DFT results

| Crystal | Symmetry | Case | Theory | Result |
|---|---|---|---|---|
| cubic MnPt$_{15}$ | Pm$\bar{3}$m | - | LAK | density of states within about 0.4 eV of the Fermi energy 0.841 states/eV per atom; spin polarization around the Fermi energy 5.95 %; largest atomic spin magnetic moment 4.073 μB |
| monoclinic TiHfSn$_{2}$S$_{8}$ | P2/m | - | LDA | density of states within about 0.4 eV of the Fermi energy 0.227 states/eV per atom |
| UAu2Sn | R-3m | +0.75% uniaxial strain along [1-100] | r2SCAN | density of states within about 0.4 eV of the Fermi energy 0.548 states/eV per atom; largest atomic spin magnetic moment 2.405 μB |
| orthorhombic Bi | Pnma | - | PBEsol | density of states within about 0.4 eV of the Fermi energy 0.486 states/eV per atom |